amorphous indium gallium oxide (1:1 In:Ga) with one O replaced by Cl, at an O site originally bonded to Ga at 2.02 Å, In at 2.09 Å, In at 2.17 Å, In at 2.33 Å | DD-PBE0 (remark: a learned potential made the glass; not checked against measurements; one site in one model) | Fermi level, counted upwards from the conduction band minimum, at which the ion takes two electrons and parts into a neutral O vacancy and a distant ion (charge +1): -0.32 eV